| crystal | case | theory | remark | result |
|---|---|---|---|---|
| α-cristobalite SiO2(101) with 4.9 single silanols per nm² | N atom (in C6H20HfLaN3O2; bonded to 2 C and Hf; one of 2 alike) of the adsorbed product of the step La-O-H* + Hf(NMe2)4 → La-O-Hf(NMe2)3* + HNMe2 (earlier: LaCp3 binds at O-H and loses Cp as CpH, then H2O replaces the grafted group's Cp with OH, releasing CpH (twice)), coverage 0.61 per nm² | HSE06 ΔSCF on r2SCAN+rVV10 geometries | not checked against measurements; the product may have lower forms; less sure, as electrons probably drifted into a level that the hole pulls down | core-level N 1s binding-energy shift (relative to N bonded to 2 C and Hf in gaseous Hf(NMe2)4) 0.25 eV |
| β-Si3N4(0001) with 6.0 NH2 and 6.0 NH per nm² | N atom (in C7H13N2Zr; bonded to 2 H and Zr; donating an H bond to N) of the adsorbed product of the step N-Zr(C5H5)(NMe2)2* + NH3 → N-Zr(C5H5)(NH2)(NMe2)* + HNMe2 (earlier: ZrCp(NMe2)3 binds at N-H and loses NMe2 as HNMe2), coverage 0.67 per nm² | HSE06 ΔSCF on r2SCAN+rVV10 geometries | not checked against measurements; the product may have lower forms | core-level N 1s binding-energy shift (relative to N bonded to 3 H in gaseous NH3) -4.22 eV |